Within GGA-PBE, tetragonal MnPdAu (No. 107) is found to have an energy of formation of -0.2 eV/atom. Within r²SCAN, tetragonal V₅Co₂Ir (No. 115) is found to have a density of 9.38 g/cm³, a cohesive energy of 5.26 eV/atom and a states at Fermi level of 0.87 per eV per atom. cubic KNaNi₂F₆ (No. 225) was studied in GGA-PBE, where its density equals 3.75 g/cm³, its energy above competing phases equals 29 meV/atom and its cohesive energy equals 3.99 eV/atom. orthorhombic CsYHgS₃ (No. 63) was studied in r²SCAN+rVV10, where its calculated band gap equals 2.4 eV.